| Formula | Theory | Remark | Result |
|---|---|---|---|
| R-3m CdCN2(01-12) on R-3m B6O(01-12) | r²SCAN+rVV10 with HSE06 band edges | - | valence-band edge of the film above that of the substrate -1.68 eV; conduction-band edge of the film above that of the substrate -0.89 eV |
| In0.875Al0.125P0.125Sb0.875/InAs0.25P0.0625Sb0.6875 heterostructure, (001) orientation, at the in-plane lattice constant of InAs0.3125Sb0.6875 | HSE06 with spin–orbit coupling | a layer has next to no gap | conduction-band edge of the second layer above that of the first layer -0.344 eV; valence-band edge of the first layer above that of the second layer 0.050 eV; calculated E_g(first layer) 0.299 eV; calculated E_g(second layer) 0.005 eV |
| CdSiAs2(110) [I-42d] with an AgInS2(110) [I-42d] overlayer, lattice match 3 | r²SCAN+rVV10 with dielectric-dependent hybrid r²SCAN band edges | this method missed its lab check | valence-band edge of the film above that of the substrate -0.91 eV; conduction-band edge of the film above that of the substrate -0.69 eV |
| ZrRu(100) [Pm-3m]/LiCoO2(10-14) [R-3m] stack | r²SCAN+rVV10 with HSE06 band edges | this method failed a lab check: a barrier's change between two metals on one substrate | electron Schottky barrier 1.49 eV; hole Schottky barrier 2.76 eV |
| P-31m CdAs2O6(10-10) on P63/mmc SrIn2P2(0001) | r²SCAN+rVV10 | - | ideal work of separation (W_sep) 2.05 J m⁻²; shortest interfacial contact distance 2.07 Å; dipole potential step across the interface 2.80 eV |
| ZnGeP2(100) [I-42d] with a CaSb2O6(10-12) [P-31m] overlayer | r²SCAN+rVV10 with HSE06 band edges | - | valence-band edge of the film above that of the substrate -3.85 eV; conduction-band edge of the film above that of the substrate -0.91 eV |
| I41/amd Mo2N(001) on I4/mmm Cs2HgO2(001) | r²SCAN+rVV10 | this method failed a lab check: work of separation | ideal work of separation (W_sep) 1.80 J m⁻² |
| NbRu(101) [P4/mmm]/ZnCl2(010) [Pna21] stack | r²SCAN+rVV10 with HSE06 band edges | this method failed a lab check: a barrier's change between two metals on one substrate | electron Schottky barrier 1.27 eV; hole Schottky barrier 4.30 eV |
| crystalline Ta3ZrN4 on top of a-Al2O3, with 7 O/nm² at the interface | r²SCAN with HSE06 band edges | a learned potential made the glass; doubtful | hole Schottky barrier 3.396 eV |
| Zr2Pd/CdZnTe2(110) Schottky junction | r²SCAN with HSE06 band edges | this method failed its lab check | electron Schottky barrier 0.38 eV; hole Schottky barrier 1.10 eV |
| Re(10-10)/monolayer phosphorene | r²SCAN+rVV10 with HSE06 band edges | this method failed a lab check: a barrier's change between two contacts, against spectra | electron Schottky barrier 0.70 eV; hole Schottky barrier 0.817 eV |
| Pm-3m MgAg(110) on P63/mmc AgCoO2(10-14) | r²SCAN+rVV10 | - | shortest interfacial contact distance 1.92 Å; dipole potential step across the interface -1.04 eV |
| LiGa(111) [Fd-3m]/GaSe(0001) [P-6m2] stack | r²SCAN+rVV10 with HSE06 band edges | this method failed a lab check: a barrier's change between two metals on one substrate | electron Schottky barrier 0.10 eV; hole Schottky barrier 1.68 eV |
| R-3m Sr3P2O8(0001) on R-3c Al2O3(0001) | r²SCAN+rVV10 with HSE06 band edges | - | valence-band edge of the film above that of the substrate 0.30 eV; conduction-band edge of the film above that of the substrate -0.36 eV |
| P63/mmc MnTe(0001) on R3c Ag3AsSe3(11-20) | r²SCAN+rVV10 with HSE06 band edges | - | valence-band edge of the film above that of the substrate 0.34 eV; conduction-band edge of the film above that of the substrate 0.05 eV |
| Pt3Ge(112) [I4/mcm]/SiGe(110) [F-43m] | r²SCAN+rVV10 | - | shortest interfacial contact distance 2.29 Å; dipole potential step across the interface 0.35 eV |